{"formula": "Ni8Li3Cu", "sg": "P-3m1", "xc": "mBEEF", "remark": "doubtful: it includes the strain energy of another functional's geometry", "energy of mixing from Ni2Cu and Ni2Li in the P-3m1 structure [meV/atom]": -42.99}
{"formula": "Ni4LiCu", "sg": "#10", "xc": "mBEEF", "remark": "doubtful: it includes the strain energy of another functional's geometry", "energy of mixing from Ni2Cu and Ni2Li in the P-3m1 structure [meV/atom]": -53.47}